CsRb₂TlCl₆ [R3, no. 146] by hybrid DFT (HSE06) (remark: doubtful) → hole eff. mass (directional harmonic avg.) 2.669 m0
BeZnI₄ [I222, no. 23] by r2SCAN+D3(BJ) → hole eff. mass (directional harmonic avg.) 0.747 m0
Mg₄SSeTe₂ [Amm2, no. 38] by hybrid DFT (HSE06) (remark: doubtful) → hole eff. mass (directional harmonic avg.) 0.526 m0
NaMgHgSb [F4̄3m, no. 216] by mTASK → hole eff. mass (directional harmonic avg.) 0.163 m0
Cs2TeS2 [Cmc21] by DFT (r2SCAN) → hole eff. mass (directional harmonic avg.) 4.912 m0
AlYO₃ [P2₁/m, no. 11] by hybrid DFT (HSE06) (remark: doubtful) → hole eff. mass (directional harmonic avg.) 1.659 m0
PtTeI₂ [P2₁/m, no. 11] by SCAN+rVV10 → hole eff. mass (directional harmonic avg.) 0.669 m0
diphosphorus pentaselenide (P₂Se₅) [Fdd2, no. 43] by DFT (r2SCAN) (remark: doubtful) → hole eff. mass (directional harmonic avg.) 1.771 m0
Sc₂MgSe₄ [R3m, no. 160] by SCAN+rVV10 → hole eff. mass (directional harmonic avg.) 0.431 m0
MgGa2Se4 [Fd-3m] by DFT (PBEsol) (remark: doubtful) → hole eff. mass (directional harmonic avg.) 0.628 m0
ScAl₂N₃ [Imm2, no. 44] by vdW-DF-C09 → hole eff. mass (directional harmonic avg.) 2.118 m0
As₃PSe₆ [Pm, no. 6] by DFT (r2SCAN) (remark: doubtful: the gap is so narrow that the bands may be inverted) → hole eff. mass (directional harmonic avg.) 0.420 m0
Ca₂MgVO₄ [Cmmm, no. 65] by DFT (PBEsol) (remark: not the ground state; doubtful) → hole eff. mass (directional harmonic avg.) 4.142 m0
ordered KSe₀.₇₅S₀.₂₅ [P3m1, no. 156] by DFT (PBEsol) → hole eff. mass (directional harmonic avg.) 0.835 m0, Voigt–Reuss–Hill shear modulus 9.41 GPa, aggregate Young's modulus Y (VRH) 23.70 GPa, highest zone-center phonon frequency of the computed cell 353.4 cm⁻¹, enthalpy of mixing ΔH_mix from the P63/mmc end members KS and KSe 5.350 meV atom⁻¹, ν (Hill average) 0.259
SnPbCd₂SeTe₃ [Pm, no. 6] by DFT (r2SCAN) → hole eff. mass (directional harmonic avg.) 0.661 m0, highest zone-center phonon frequency of the computed cell 167.2 cm⁻¹, enthalpy of mixing ΔH_mix from the Pm end members Pb₂Cd₂SeTe₃ and Sn₂Cd₂SeTe₃ -4.000 meV atom⁻¹
CaMgS₂ [Cmcm, no. 63] by DFT (r2SCAN) (remark: doubtful) → hole eff. mass (directional harmonic avg.) 0.560 m0
SrPbBr₂Cl₂ [P4̄m2, no. 115] by MS1 (remark: doubtful) → hole eff. mass (directional harmonic avg.) 1.176 m0
Cd3ZnS2Te2 [R3m] by rMS-RPBEl → hole eff. mass (directional harmonic avg.) 0.255 m0
CdMg3O4 [Cmmm] by DFT (PBEsol) (remark: doubtful) → hole eff. mass (directional harmonic avg.) 1.355 m0
Mg4S2SeTe [C2/m] by AM05 (remark: doubtful) → hole eff. mass (directional harmonic avg.) 0.338 m0
CaMg₂P₂ [P3̄m1, no. 164] by MVS → hole eff. mass (directional harmonic avg.) 0.398 m0
Ba₂SrMgS₄ [Cmmm, no. 65] by mTASK (remark: doubtful) → hole eff. mass (directional harmonic avg.) 0.697 m0
RbK₄AgO₂Te [P4/mmm, no. 123] by AM05 (remark: doubtful) → hole eff. mass (directional harmonic avg.) 2.076 m0
Ba₂ZnCd₃O₆ [C2, no. 5] by DFT (PBEsol) (remark: doubtful) → hole eff. mass (directional harmonic avg.) 0.975 m0